an intermediate of the gas-phase ligand exchange WBr5 + AlCl3 → WBr4Cl + AlBrCl2, doublet, with both the old and the new bonds
functional: ωB97X-D3(BJ)
distance between the Al and Br atoms that become bonded in the reaction: 2.38 Å
MBO(Al–Br) for the bond formed during the reaction: 0.74

Ir(acac)(CO)2* → Ir(acac)(CO)* + CO* (acac = acetylacetonate) on Ir(111) with a preadsorbed C2H5 layer of 5.0 per nm², 1.61 nm² cell, acac: acetylacetonate
functional: rev-vdW-DF2
remark: this method missed its lab check on clean surfaces' barriers
ETS − EIS, with the adsorbed reactant as initial state: 0.22 eV
TS energy vs. gas-phase reactant: -1.19 eV
difference in gas-referenced transition-state energy between the covered and clean surfaces (covered − clean): 1.38 eV

amorphous GaZnO_x (Ga/Zn = 2/1), Ga atom (bonded to 4 O; to 5 O without the defect; 2.30 Å from the defect) at an O vacancy holding two H (charge +2; as one H on metal and a hydroxyl; the missing O was bonded to 2 Ga and 2 Zn; nearest metals Ga at 1.7 Å, Ga at 2.3 Å, Zn at 2.4 Å, Zn at 2.5 Å and Ga at 3.5 Å)
functional: LAK on r2SCAN geometries
remark: such values missed their lab check; a learned potential made the glass
quadrupole interaction constant C_Q of the ⁷¹Ga nucleus: -15.3 MHz

OH⁻-mediated Si–O bond scission in the SiO2 model cluster Si(OH)3-OSi(OH)2F in water, microsolvated by 3 extra waters, 1 mol/L etchant, associative route
functional: ωB97M-V/C-PCM//B3LYP-D4
remark: this method missed its lab check
Gibbs energy change ΔG for forming the prereaction complex from the separated reactants at 25 °C: -51.9 kJ/mol
free energy of activation from the separated reactants to the first transition state at 25 °C (Si–O bond formation with 2 hydrogen transfers): 21.2 kJ/mol
free energy ΔG of the reaction intermediate referenced to infinitely separated reactants (adduct, 25 °C): -15.5 kJ/mol
Gibbs free energy of TS2 (Si–O bond cleavage) relative to the separated reactants at 25 °C: 4.8 kJ/mol
Gibbs free energy of the product complex relative to the separated reactants at 25 °C: -31.5 kJ/mol

ScAl (space group Pm-3m), Co substitutional on Sc (CoSc), chemical potentials bounded by the elemental phases or spontaneous vacancy formation, competing compounds not considered
functional: optB86b-vdW on r2SCAN geometries
remark: not checked against measurements; may not be converged with the cell's size
defect formation energy of dissolved Co, Sc-rich chemical potentials, bulk Co reference: 0.86 eV
defect formation energy of dissolved Co, Al-rich chemical potentials, bulk Co reference: -0.09 eV

clean α-Al2O3(0001) surface, ordered monolayer of the phosphonic acid C11H26NO3P (R-PO(OH)2 → RPO3H* + H*, R = 11-aminoundecyl, H* on a surface anion), packing density 5.11 molecules/nm², 1 per supercell
functional: BEEF-vdW on rev-vdW-DF2 geometries
remark: this kind of calculation missed its lab check; such changes were mostly too negative; protons moved, so the layer isn't quite the equation's product; includes a rearrangement of the surface
WF shift vs. uncoated substrate (flat-band vacuum-level step): -0.18 eV

a-GeS2, reaction S-S + H2O → S-OH + H-S of one molecule with one S-S bond, at one 2.06 Å bond picked for a low transition state, with the attacked S bonded to 1 S and 1 Ge, and the leaving S to 1 S and 1 Ge at an angle of 106° to the bond, at the transition state
functional: r2SCAN+rVV10
remark: a learned potential made the glass; other bonds change too
partial charge of the attacked sulfur from Bader analysis: -0.16 e
leaving S Bader charge: -0.75 e
Bader charge of the oxygen from the molecule: -1.23 e
Bader charge on the transferred H atom: 0.61 e

beta-Si3N4 (space group P63/m), Al on Si's site next to Mg on Si's site, charge 0, spin 1/2, about C1 symmetry, nucleus: N with 2 Si at 1.63 to 1.66 Å and 1 Mg at 1.92 Å, 3.07 Å from the atom with the most spin
functional: r2SCAN on HSE06 geometries
remark: in a test radical the isotropic part was over 25% off the all-electron value
¹⁴N isotropic hyperfine coupling constant: 3.83 MHz
dipolar hyperfine coupling T of ¹⁴N (A∥ = A_iso + 2T): 2.28 MHz